DFT results

r2SCAN run on a Si vacancy with added H near the interface of SiO2 on the polar faces of 4H-SiC, 0.7 Å into the 4H-SiC from interface 1, the Si face, (0001), of 4H-SiC against SiO2 (remark: one site in one model; the same calculation in HSE06 missed its lab check) finished: (-2/-3) charge transition level above the VBM of 4H-SiC = 2.33 eV